First-principles data

Q: What does r2SCAN meta-GGA give for SrPd in No. 63?
A: The reflectance at 450 nm is 43 %, the reflectance at 550 nm is 44 %, the reflectance at 633 nm is 46 % and the reflectance at 650 nm is 47 %.

Task: estimate the r2SCAN meta-GGA result for dicopper trioxide in No. 65.
Answer: reflectance at 450 nm 45 %, reflectance at 550 nm 44 %, reflectance at 633 nm 45 % and reflectance at 650 nm 46 %

Task: estimate the r2SCAN meta-GGA result for Ho2Ni2Pb in Cmmm.
Answer: reflectance at 450 nm 53 %, reflectance at 550 nm 50 %, reflectance at 633 nm 54 % and reflectance at 650 nm 55 %

Q: What does r2SCAN meta-GGA give for SrNiPdAs2 in No. 129?
A: The reflectance at 450 nm is 31 %, the reflectance at 550 nm is 45 %, the reflectance at 633 nm is 54 % and the reflectance at 650 nm is 56 %.